Computed values

| compound | space group | method | result |
|---|---|---|---|
| C$_{10}$H$_{5}$ClO$_{3}$ | No. 2 | r2SCAN+rVV10 | electron mass (at 4° from c) 2.3 m_e; electron mass (at 13° from the normal to the ac plane) 4.0 m_e; electron mass (at 15° from a) 15 m_e |
| MgCo2V2O8 | Pm | r2SCAN+U | mean spins with what they induce (Co) 3 μB |
| Ga$_{4}$Mg$_{4}$Sr$_{5}$ | No. 87 | r2SCAN | magnetic moment 0.03 μB/atom |
| InIrLa$_{2}$C | No. 123 | r2SCAN | states at Fermi level with spin-orbit coupling 0.60 per eV per atom |
| Fe$_{3}$PuB$_{4}$O$_{12}$ | No. 5 | r2SCAN+U | formation energy -2.45 eV/atom |
| SnFeBa$_{2}$O$_{6}$ | No. 225 | r2SCAN+U | computed whole band gap of the insulating spin 1.97 eV |
| EuMg2Sb2 | P-3m1 | r2SCAN+rVV10 | band centre from the valence band top (filled shells, Sb 5p) -2.85 eV |
| Rh$_{9}$MoV$_{2}$ | No. 160 | r2SCAN | plasma frequency 4.35 eV; rms Fermi velocity 4.11 ×10⁵ m/s; resistivity times mean free path 11.7 ×10⁻¹⁶ Ω m²; lowest plasma frequency 3.66 eV; highest plasma frequency 4.66 eV; resistivity times mean free path along best axis 10.9 ×10⁻¹⁶ Ω m² |